CrTi2ZrN4 (P4/mmm) by AM05 -> density of states N(E) averaged over approximately EF ± 0.4 eV 0.446 states/eV per atom, spin polarization around the Fermi energy 6.05 %, largest local spin magnetic moment μ_spin 2.546 μB
Nb6PtGa(100) surface (I4/mmm), 11.9 Å film by SG4 (remark: doubtful: it includes the strain energy of another functional's geometry) -> surface energy γ 2.30 J/m²
Sr2Zn3Ga4Ge (P-4m2), neutral antisite Ge on the Ga sublattice (site 3 of 3), 30-atom cell by r²SCAN -> density of states N(E) averaged over approximately EF ± 0.4 eV 0.302 states/eV per atom
LuTaO4 (C2/m), O-site N (next to 1 Lu and 2 Ta), 1 in 24 by HSE06 -> computed width of the largest electronic gap close to EF 2.363 eV, computed electronic gap between occupied and empty levels 2.363 eV, net spin magnetic moment per cell 1 μB, largest local spin magnetic moment μ_spin 0.663 μB
Y2Ir4RhB4 (Fmmm) by HSE06 (remark: doubtful: the average over energy may be far from the value at the Fermi level itself, and can even change the other way) -> density of states N(E) averaged over approximately EF ± 0.4 eV 0.212 states/eV per atom
In5Sb2PS3 (Pmm2) by HSE06 -> formation energy -0.38 eV per atom
PdNi7 (P4/mmm), Ni-site Pt (site 3 of 4), 7.14% Pt by PBEsol -> a 2.540 angstrom, c-axis length 14.00 angstrom, mean distance between the dopant and its 12 nearest neighbours 2.543 angstrom, lattice volume change on a per-atom basis 2.848 %
rhombohedral β-CuCNS, Cu-site Ge, 1 in 16 by HSE06 -> ΔE_sub 3.23 eV
LaRhGe (C2/m), (001) surface, 20.7 Å film by HSE06 -> work function φ 2.56 eV
YTl2BiS4 (P2/m), Bi-site Sn, 1 in 4 by WC (remark: doubtful: it includes the strain energy of another functional's geometry) -> ΔE_sub 0.25 eV
SrSeO3 (P2_1/m) by HSE06 -> computed VBM–CBM gap 5.20 eV
SnC (R-3m) by r²SCAN+rVV10 -> density of states N(E) averaged over approximately EF ± 0.2 eV 0.097 states/eV per atom
MgSc2Pt2(100) surface (P4/mbm), 14.9 Å film by PBEsol -> surface energy γ 1.63 J/m²
HfVCo4 (F-43m) by MS-PBEl -> density of states N(E) averaged over approximately EF ± 0.4 eV 0.859 states/eV per atom, spin polarization around the Fermi energy 29.23 %, largest local spin magnetic moment μ_spin 1.691 μB
ordered SnS0.25Se1.75 (Cm), nanosheet, 2 layers by rVV10 (remark: doubtful) -> ionization energy 6.10 eV
C49-TiSi2, Si-site Mo (12-fold site), 5% Mo by PBEsol -> density of states N(E) averaged over approximately EF ± 0.4 eV 0.383 states/eV per atom